First-principles data

revPBE run on Fe2CoPd (space group P4/mmm), (110) surface, 7.6 Å film finished: net moment = 2.00 μB per atom
revPBE run on rutile VO2 (space group P42/mnm), (001) surface, 4.2 Å film finished: net moment = 0.11 μB per atom